Calculated properties

Calculations on Ba₃SSe₂ (space group Immm) with PBEsol+D3(BJ) yield a frequency of the lowest Γ-point optical mode (negative values denote imaginary frequencies) of 72.74 cm^-1.